Simulation summary

[PBEsol+D3(BJ)] C2CdO6Zn [R-3, #148]: energy of mixing from CdCO3 and ZnCO3 in the R-3c structure = -0.353 meV/atom